First-principles data

- Aurivillius-phase strontium bismuth tantalum oxide (Cmc21), H in an interstitial position (H_i): HSE06 shortest H–O separation, defect charge +1 0.96 Å